Simulation summary

| Formula | Space group | Case | Functional | Maximum PF/τ at 300 K with a Seebeck coefficient of at least 100 μV/K in magnitude [×10¹⁰ W/(m K² s)] | Maximum PF/τ at 600 K with a Seebeck coefficient of at least 100 μV/K in magnitude [×10¹⁰ W/(m K² s)] |
|---|---|---|---|---|---|
| Sb₂TeSe₂ | No. 166 | conduction-band electrons | HSE06 + SOC | 9.1 | 22 |